Calculated properties

Crystal & System & Method & Remark & Onset of the O K-edge absorption (where the cross-section reaches 0.25 Mb) [eV] & Centroid of the O K-edge absorption (over 528 to 548 eV) [eV] & Peak energy of the O K-edge absorption (1st of 3 peaks) [eV] & Peak energy of the O K-edge absorption (2nd of 3 peaks) [eV] & Peak energy of the O K-edge absorption (3rd of 3 peaks) [eV] \\
\hline
amorphous InGaZnO4 (cooled at 270 K/ps) & O atom (neighbours Ga at 1.89 Å (which has 4 O), Zn at 1.99 Å (4 O), Zn at 2.02 Å (4 O), Ga at 2.08 Å (5 O)), defect-free, quenched sample 8, 1 eV broadening, energy scale calibrated to ZnO's measured peak & r²SCAN with a full core hole & such values missed their lab check; a learned potential made the glass & 532.60 & 538.96 & 534.9 & 538.0 & 541.0 \\